Computed values

Within a mean-field microkinetic model on optB88-vdW//rev-vdW-DF2 (worse than guessing on published processes), thermal ALD of Pt on Pt(111) from Pt(MeCp)(CH3)3, then O3, then H2 (doses: 10 Pa for 2 s then 100 Pa for 10 s then 100 Pa for 10 s, with 5 s purges) (remark: this model missed its lab check; the model has no sink for the precursor's carbon, so any that stays limits growth; self-limited growth) is found to have a net growth per cycle of platinum at a deposition temperature of 100 °C of 1.4 atoms/nm², a net growth per cycle of platinum at a deposition temperature of 200 °C of 1.8 atoms/nm², a net growth per cycle of platinum at a deposition temperature of 300 °C of 4.9 atoms/nm² and a net growth per cycle of platinum at a deposition temperature of 400 °C of 3.4 atoms/nm².